According to WC, the (110) face of La2ScAg [P4mm] (10.0 Å slab) (remark: doubtful: it includes the strain energy of another functional's geometry) has a surface energy γ of 1.01 J/m².
According to HSE06 hybrid DFT, a neutral strontium monovacancy in Sr3LaFe4O12 [Im-3m] (supercell of 40 atoms) (remark: doubtful) has a spin polarization near the Fermi level of 99.42 % and a net spin magnetisation per cell of 32 Bohr magnetons.
At the HSE06+D3(BJ) level, Ti2SbTe2 [R-3m] (remark: doubtful: it includes the strain energy of another functional's geometry) shows a formation energy of -0.63 eV per atom.
According to HSE06 hybrid DFT, Mg2Cd3S3Se2 [R3m] has a formation energy of -1.06 eV per atom.
According to HSE06 hybrid DFT, the (110) surface of MgCdTe2 [Pmc21] (11.9 Å film) has a theoretical energy gap of 2.61 eV.
At the r2SCAN meta-GGA level, the (101) face of V5Cr4Ni [P4/mmm] (5.7 Å slab) shows a surface energy γ of 3.28 J/m².
At the vdW-DF-cx level, Ni3CuAl6 [P3m1] shows an average DOS within approximately ±0.4 eV of the Fermi level of 0.228 states/eV per atom.
At the MACE-MPA-0 (machine-learned potential) level, the (311) face of Pt3Al [Pm-3m] (7.0 Å slab) shows a surface energy γ of 1.88 J/m².
At the r2SCAN meta-GGA level, a neutral C interstitial in HfVAl2 [P4/mmm] (32-atom cell) shows an average DOS within approximately ±0.4 eV of the Fermi level of 0.652 states/eV per atom.
According to DFT-LDA, the (110) face of Cs3BP2 [C2/c] (6.6 Å slab) has a valence band maximum below the vacuum level of 2.02 eV.
According to DFT-LDA, Ta5Al3 [Cmmm] has an average DOS within approximately ±0.4 eV of the Fermi level of 0.624 states/eV per atom.
According to r2SCAN meta-GGA, the (110) surface of CuBiSF2 [Cmcm] (14.7 Å film) has a theoretical lowest direct bandgap of 2.205 eV.
At the optB88-vdW level, lead substituting for tantalum in 2H-TaSe2 (25% Pb doping) shows an average DOS within approximately ±0.4 eV of the Fermi level of 0.704 states/eV per atom.
At the r2SCAN+D3(BJ)-ATM level, the (10-10) face of BaO [P63/mmc] (11.7 Å slab) shows a theoretical energy gap of 2.07 eV. In experiments on bulk BaO (Fm-3m), the band gap is 3.9 eV.
At the DFT (PBEsol) level, HfPdNiAl [P63mc] shows a formation energy of -0.72 eV per atom.
At the DFT (PBEsol) level, the (110) face of NiAl5 [P4/mmm] (7.9 Å slab) shows an electron work function of 4.51 eV.